DFT results

HfNb2O8Zr (C222, orthorhombic)
functional: SevenNet-0 (machine-learned potential)
lowest optical-branch frequency at the BZ center (negative for an imaginary mode): 51.14 cm-1

CoCu (Fd-3m)
functional: PET-OMat-S (machine-learned potential)
bulk modulus B0: 169 GPa

Se2Ta, nanosheet
functional: DFT (PBEsol)
average DOS within approximately ±0.2 eV of the Fermi level: 0.794 states/eV per atom

AgAsClIn (I212121, orthorhombic), -1% (001) biaxial strain
functional: PET-OMat-S (machine-learned potential)
atomic volume: 29.7 Å³ per atom

GaSe, nanosheet, at the lattice parameters of GaTe
functional: DFT (PBE)
conduction band minimum below the vacuum level: 4.65 eV

Ge5Si4Sn (I-4, tetragonal), uniaxially strained by -1% along [001]
functional: r2SCAN meta-GGA
atomic volume: 22.4 Å³ per atom

CdZnTe2 (P3m1)
functional: r2SCAN meta-GGA
calculated bandgap energy: 1.12 eV

MgO8Zn7 (Cm, monoclinic), uniaxially strained by +3% along [100]
functional: DFT (PBEsol)
directionally averaged hole effective mass (harmonic mean): 0.504 m0
E_strain: 4.256 meV per atom
uniaxial stress σ (positive in tension): 4.070 GPa